Calculated properties

clean Ru(0001), band of the in-plane vibration of H bonded to three Ru (the higher in wavenumber of 2 such; 6 modes per cell) at the reacting site after the step SiH2* → SiH* + H* (earlier: SiH4 dissociates at its bond to H, then the fragment gives H to the face), cell area 1.0 nm² | rev-vdW-DF2 (remark: not checked against measurements; one H had left the Si atom beforehand, which the equation doesn't show; the product may have lower forms) | IIR per cell (E ⊥ surface) 0.6 km/mol
amorphous SiO2 with 4.1 OH per nm², band of the O-H stretch of OH bonded to Hf (the higher in wavenumber of 2 such; one mode per cell) at the reacting site after the step O-H* + O-Hf(OH)3* → (O)2Hf(OH)2* + H2O (earlier: HfCl4 binds at O-H and loses Cl as HCl, then H2O replaces the grafted group's Cl with OH, releasing HCl (three times)), 1.5 nm² cell | GGA-PBEsol (remark: not checked against measurements; one small patch, and a learned potential made the glass; the product may have lower forms) | IIR per cell (E ⊥ surface) 200 km/mol
Si(111) covered with hydrogen except at the reacting site, band of the rock of SiH2 bonded to Cl and Si (mixed with the motion of the slab's own bonds; one mode per cell) at the reacting site after the step SiH2Cl2(g) → SiH2Cl* + Cl* (at two neighbouring top atoms (bare Si and bare Si)), cell area 1.2 nm² | r2SCAN+rVV10 (remark: not checked against measurements; the product may have lower forms) | IIR per cell (E ⊥ surface) 0.3 km/mol
4H-SiC(0001) with one Si–OH bond at every outermost Si atom, band of the bend of OH bonded to Si (the 2nd highest in wavenumber of 4 such; one mode per cell) at the reacting site after the step O-H* + Hf(NMe2)4 → O-Hf(NMe2)3* + HNMe2, cell area 1.0 nm² | rev-vdW-DF2 (remark: not checked against measurements; an idealized termination; the product may have lower forms) | IIR per cell (E ⊥ surface) 33 km/mol
β-Si₃N₄(0001) with surface densities of 6.0 nm⁻² for OH and 6.0 nm⁻² for NH, band of the Si-O stretch of OH bonded to Si (mixed with the antisymmetric Si-N stretch of NH bonded to two Si; the lower in wavenumber of 2 such; 6 modes per cell), cell area 1.5 nm² | GGA-PBEsol (remark: not checked against measurements) | IIR per cell (E ⊥ surface) 0.5 km/mol
bare Mo(110), band of the antisymmetric C-H stretch of CH2 bonded to C and S (mixed with the antisymmetric C-H stretch of CH3 bonded to C; one mode per cell) at the reacting site after the step EtSH → SEt* + H* (EtSH dissociates at a bond to H), 1.1 nm² cell | GGA-PBEsol (remark: not checked against measurements; the product may have lower forms) | IIR per cell (E ⊥ surface) 0.1 km/mol
clean Ge(100)-p(2×2) with buckled dimers, band of the symmetric C-H stretch of CH3 bonded to Si (3 modes per cell) at the reacting site after the step SiMe3(NMe2) → SiMe3* + NMe2*, cell area 1.3 nm² | rev-vdW-DF2 (remark: not checked against measurements; the product may have lower forms) | IIR per cell (E ⊥ surface) 5.0 km/mol
amorphous InGaZnO4 with 6.9 OH per nm², band of the bend of OH bonded to Ga and Mo (the higher in wavenumber of 2 such; one mode per cell) at the reacting site after the step O-H* + MoO2Cl2 → O-MoO2Cl* + HCl, 1.2 nm² cell | GGA-PBEsol (remark: not checked against measurements; one small patch, and a learned potential made the glass; the product may have lower forms; rough, from few k-points) | IR intensity per cell summed over both in-plane directions 170 km/mol
hydroxylated m-HfO₂(-111) with 2.3 terminal and 2.3 bridging OH groups per nm², band of the Hf-O stretch of OH bonded to Hf (mixed with the torsion of OH bonded to Hf; one mode per cell) at the reacting site before the step OH* + MeSO3H → O3SMe* + H2O, cell area 1.3 nm² | GGA-PBEsol (remark: not checked against measurements) | IIR per cell (E ⊥ surface) 29 km/mol
Si₀.₅Ge₀.₅(100) surface with OH on the dimer Si and H on the dimer Ge, in a zigzag pattern along each row, band of the O-H stretch of OH bonded to Si (one mode per cell) at the reacting site after the step O-H* + Hf(NMe2)4 → O-Hf(NMe2)3* + HNMe2, cell area 1.2 nm² | GGA-PBEsol (remark: not checked against measurements; one random arrangement of the alloy; the product may have lower forms; rough, from few k-points) | IR intensity per cell summed over both in-plane directions 520 km/mol
hydroxylated (0001) surface of α-Al₂O₃ at a bridging OH coverage of 15.3 nm⁻², band of the antisymmetric Si-O stretch of O bonded to C and Si (one mode per cell) at the reacting site after the step O-H* + SiPh(OMe)3 → O-SiPh(OMe)2* + MeOH, cell area 1.4 nm² | GGA-PBEsol (remark: not checked against measurements; the product may have lower forms) | IIR per cell (E ⊥ surface) 4.8 km/mol
clean Co(0001), band of the antisymmetric Mo-Cl stretch of Cl bonded to Co and Mo (one mode per cell) at the reacting site after the step MoCl5 → MoCl4* + Cl*, cell area 0.8 nm² | GGA-PBEsol (remark: not checked against measurements; the product may have lower forms) | IIR per cell (E ⊥ surface) 0.4 km/mol
bare Rh(111), band of the antisymmetric deformation of CH3 bonded to Si (mixed with the umbrella of CH3 bonded to N; 6 modes per cell) at the reacting site after the step SiMe3(NMe2) → SiMe3* + NMe2*, 1.0 nm² cell | r2SCAN+rVV10 (remark: not checked against measurements; the product may have lower forms) | IIR per cell (E ⊥ surface) 0.5 km/mol
clean Ir(111), band of the C-H stretch of CH3 bonded to N (the 2nd highest in wavenumber of 3 such; one mode per cell) at the reacting site before the step NMe2* + H* → HNMe2 (earlier: HNMe2 dissociates at a bond to H), cell area 1.0 nm² | r2SCAN+rVV10 (remark: not checked against measurements) | IIR per cell (E ⊥ surface) 1.5 km/mol
clean Si₀.₇₅Ge₀.₂₅(001)-(2×1) surface, band of the antisymmetric As-H stretch of AsH2 bonded to Si (one mode per cell) at the reacting site after the step AsH3(g) → AsH2* + H* (at the two atoms of one dimer (bare Si and bare Si)), cell area 2.4 nm² | GGA-PBEsol (remark: not checked against measurements; the product may have lower forms; rough, from few k-points) | IR intensity per cell summed over both in-plane directions 35 km/mol